Crystal, Symmetry, Case, Functional, Remark, Result
Cl on O's site in amorphous Ga-Zn oxide (Ga:Zn = 5:1), -, "at an O site originally bonded to Ga at 1.81 Å, Ga at 1.92 Å, Zn at 2.02 Å, Fermi level at the conduction band minimum, against ½Cl2 and ½O2", r2SCAN, a learned potential made the glass; not checked against measurements; one site in one model, E^f (q = +1) 2.44 eV
non-crystalline In-Zn oxide of metal composition In:Zn = 1:2, -, "O atom (bonded to 1 In and 3 Zn; 3.31 Å from the defect) at interstitial H (charge -1; as a hydroxyl; nearest metals Zn at 2.3 Å, Zn at 2.5 Å, In at 2.6 Å, In at 2.6 Å and In at 2.8 Å)", HSE06 on r2SCAN geometries, "such values missed their lab check; a learned potential made the glass; it may ionize in a larger cell; metals trap two of the electrons, and in HSE06 such forms are almost never as stable as charge +1; includes a lasting rearrangement of the glass", oxygen-17 quadrupolar coupling C_Q 1.67 MHz
"Ge in fcc Rh at the Σ = 11 symmetric tilt boundary, GB plane (113), rotation axis [1-10]", -, 0.84 nm² per solute atom, r2SCAN, not checked against measurements, "solute energy at the most stable free-surface site on either side of the fracture, relative to substitutional solution in bulk Rh (negative = segregates) -1.38 eV"
m-HfO2, -, "C_O–In_Hf complex, most favourable atomic arrangement for each defect charge", HSE06, the pair may not be bound; not checked against measurements, "P_min (q = -3, EF at VBM), lowest principal value of the elastic dipole tensor Pij (P > 0 for expansion) 12.2 eV; middle eigenvalue of the elastic dipole tensor, charge state -3, EF at the valence band maximum (positive for lattice expansion) 13.6 eV; largest principal value of the elastic dipole tensor in charge state -3 with the Fermi level at the VBM (positive for lattice expansion) 28.0 eV"
amorphous SiO2 of low density, -, "one CO2 molecule, at one cell's bottleneck, centred 2.91 Å from the nearest atom of the undisturbed glass, closest contact O to O 2.93 Å", r2SCAN+rVV10, "the glass is a bond-switching model; one of the path's saddles is unconfirmed, so the barrier may be too low; the top is approximate, as no saddle converged", "hop length d over the migration barrier 1.6 Å; maximum net host-atom displacement Δr_max for the jump 0.5 Å; Em of that single hop from its higher-energy site (coarser settings) 0.01 eV; migration energy Em for that individual jump from its deeper side, computed with coarser settings 0.09 eV"
a C dangling bond (backed by three Si) near the interface of SiO2 on the polar faces of 4H-SiC, -, "0.8 Å into the 4H-SiC from interface 2, the C face, (000-1), of 4H-SiC against SiO2, total charge +1, reaction: among the atoms of C-H + H in a bond of the channel, a step that breaks C-H and Si-H and forms C-H and C-Si", r2SCAN, one path at one site in one model; the same calculation in HSE06 missed its lab check, "initial-state energy relative to the neutral dangling bond, gas-phase H2 and a hole at the 4H-SiC valence-band maximum -1.50 eV"
gaseous WO2(OH)(OtBu), -, name: (tert-butoxo)(hydroxo)dioxotungsten, G0W0@ωB97X-D3(BJ)//ωB97X-D3(BJ), not checked against measurements, "binding energy of occupied level 19 counted down from the HOMO, degenerate levels counted once 28.0 eV; binding energy of occupied level 20 counted down from the HOMO, degenerate levels counted once 31.3 eV"
tetragonal rutile SnO2, -, "Cd_Sn center, charge -1, spin 1/2, about C2h symmetry, nucleus: Sn with 6 O at 2.01 to 2.08 Å, 3.63 Å from the atom with the most spin, mean of 4 alike", HSE06, -, integrated spin magnetization in the atom's Voronoi volume -0.001 electrons; local s-channel spin population (PAW-sphere projection) -0.002 electrons; p contribution to the site's PAW-sphere spin magnetisation -0.001 electrons; atomic d spin population ρd (PAW sphere) 0.002 electrons
reaction Ni(Cp)* → Ni* + (Cp)* on Al-terminated Ni2Al3(10-11), -, -, rev-vdW-DF2, this method puts whole depositions too far uphill, reaction energy for separately adsorbed reactants and products 0.71 eV
Ga2O3 (amorphous), -, "O atom (of a hydroxyl; neighbours Ga at 1.85 Å (which has 4 O), Ga at 1.93 Å (5 O); H at 1.021 Å; 1.02 Å from the defect) at interstitial H (charge +1; as a hydroxyl; nearest metals Ga at 2.3 Å, Ga at 2.3 Å, Ga at 2.5 Å, Ga at 2.5 Å and Ga at 3.1 Å)", r2SCAN with half a core hole, such values missed their lab check; a learned potential made the glass, E_onset(with defect) − E_onset(without defect) for the same atom's O K-edge absorption 1.45 eV; change in oxygen K-edge X-ray absorption centroid energy from that of the same atom without the defect 1.49 eV
2×1-reconstructed (100) face of silicon with each row consisting of identically oriented NH2–Si–Si–H dimers, -, "band of the bend of SiH bonded to three Si (2 modes per cell) at the reacting site before the step N-H* + SiMe3(NMe2) → N-SiMe3* + HNMe2, supercell cross-section 1.2 nm²", PBEsol, not checked against measurements, IR intensity per cell with the field normal to the surface 0.2 km/mol
Sb-on-Si substitution at the tetragonal-MoSi2(110)/Ru(0001) coincidence interface, -, "preferred site, one solute per 1.24 nm², interface cell of 7:19 surface cells, relative rotation 4.2°, strain applied to Ru 1.6% and 1.3%", r2SCAN, "an idealized interface, with no sites tried inside the Ru", r_min(Sb–Ru) measured from the solute 2.54 Å; r_min(Sb–Mo) measured from the solute 2.66 Å; r_min(Sb–Si) measured from the solute 2.67 Å; q_Bader of the Sb solute 0.09 e; Voronoi volume of the Sb solute 14.9 Å^3
atomic I adsorbed on Ni-terminated δ-Ni2Si(100) (axes b < a < c) precovered with 5.7 I per nm², -, cell cross-section 1.05 nm^2, RPBE//rev-vdW-DF2, the same calculation in rev-vdW-DF2 missed its lab check on clean surfaces, "Ead (negative = bound) -1.14 eV; change in adsorbate binding energy from the clean surface (positive = weakened, negative = strengthened) 1.39 eV"
β-Si3N4(10-10) with 4.5 NH2 and 4.5 NH per nm², -, "Br atom (no bond to the surface; accepting 3 H bonds from N) of reacted HBr (split into Br (with no bond to the surface) and H (on N)), coverage 0.76 per nm²", HSE06 ΔSCF on r2SCAN+rVV10 geometries, "its lab check passed, but had no case like this; other products may be lower", "Br 3d5/2 binding energy (referenced to the vacuum level of the adsorbate-free surface, calibrated to one measured line) 71.87 eV"
"Ru(EtCp)2 adsorbed on chlorinated rutile TiO2(110), with 2.6 terminal Cl and 2.6 bridging Cl per nm²", -, "adsorbed as the whole molecule, 0.87 per square nanometre", r2SCAN+rVV10, "not checked against measurements; the gap nearly closes, so it's sensitive to the cell and method; depends on the slab's thickness", "energy of adsorption, negative when adsorption is favorable -1.14 eV"
amorphous MgAl2O4, -, "one H2 molecule, at one cell's bottleneck, in a ring of 2 Al, 2 Mg and 4 O atoms, centred 1.18 Å from the nearest atom of the undisturbed glass, closest contact H to Mg 1.86 Å", r2SCAN on r2SCAN+rVV10 geometries, not checked against measurements; a learned potential made the glass; bonds of the glass change, "activation energy for permeation, from the gas phase to the top of the easiest path through the glass 1.65 eV; Ea for diffusion (highest transition state on the easiest route through the glass vs. the most stable site) 1.41 eV"
CH3 adlayer on Al-terminated D0_23 ZrAl3(110), -, cell cross-section 1.47 nm^2, r2SCAN+rVV10//rev-vdW-DF2, not checked against measurements; the surface itself rearranges; at best metastable in rev-vdW-DF2, "mean adsorption energy (per adsorbate, negative for favorable adsorption) at a surface density of 10.9 nm⁻² -1.67 eV"
single Zn adatom on the Mo(110) surface, -, prior to any reaction with the substrate, r2SCAN+rVV10, this method missed its lab check, binding energy relative to the free atom (positive = bound) 1.91 eV
Ir, "Fm-3m, cubic", "Ru impurity on the (111) surface, substitutional Ru in the Ir edge row of a close-packed step (type B, triangular microfacet), Ru–Ru spacing 8.1 Å along the step, unreconstructed vicinal (332) with 12.5 Å terraces", PBEsol, -, local magnetic moment on Ru 0.0 μ_B
amorphous phase of Ta3N5, -, "one triplet O2 molecule, at rest in the lowest-energy site of one cell, centered 2.32 Å from the nearest atom of the pristine glass, shortest contact O–Ta 2.23 Å", r2SCAN+rVV10, "a learned potential made the glass; bonds of the glass change; the search can miss sites where the gas takes an electron or reacts; for the intact gas, which may also react with the glass; the gas is partly an ion, which semilocal DFT favours; some of the gas's spin passes to the glass", net Bader charge on the molecule -0.85 e; molecular spin population as a fraction of that of the isolated molecule 0.41; guest molecule bond length 1.343 Å; largest shift in position of a host atom 0.65 Å; strain energy stored in the glass 1.61 eV
non-crystalline Ga-Zn oxide of metal composition Ga:Zn = 1:5, -, "Zn atom (bonded to 4 O; 3.85 Å from the defect) (the lower in shift of 2 such) at an O vacancy (charge 0; the missing O was bonded to 4 Zn; nearest metals Zn at 1.3 Å, Zn at 1.7 Å, Zn at 1.8 Å, Zn at 2.9 Å and Zn at 3.5 Å)", r2SCAN, not checked against measurements; a learned potential made the glass; with the core hole its sign may differ, "initial-state Zn 1s core-level shift (CLS) from the mean Zn binding energy in the defect-free film -0.15 eV; Zn 1s binding energy shift in the initial-state approximation, relative to the same atom without the defect 0.01 eV"
third transition state of OH⁻ attack on the silicon nitride model cluster Si(OH)3-NHSiH3 in aqueous solution (Si–N cleavage pathway), -, "6 further explicit waters, etchant at 1 mol/L, associative path; at this point: Si-N breaks", B3LYP-D4/C-PCM, -, internuclear distance of the scissile Si–N bond to the leaving group 2.317 Å; imaginary frequency magnitude 142 cm⁻¹
cubic BN (F-43m) with Sn on 6.25% of the B sites (5.3×10²¹ cm⁻³), -, "periodic array of neutral dopants, at the undoped r2SCAN lattice, no spin-orbit coupling", r2SCAN, the same calculation in HSE06 missed its lab check; the Fermi level is uncertain, height of the Fermi level above the valence band top 5.620 eV
clean AlAs (110), -, "band of the C-C stretch of CH3 bonded to C (mixed with the rock of CH3 bonded to C; the higher in wavenumber of 2 such; 2 modes per cell) at the reacting site after the step AsH2C(CH3)3(g) → AsHC(CH3)3* + H* (at two bonded surface atoms (bare Al and bare As)), supercell cross-section 1.4 nm²", PBEsol, the product may have lower forms, mean harmonic wavenumber weighted by IR intensity 1200 cm⁻¹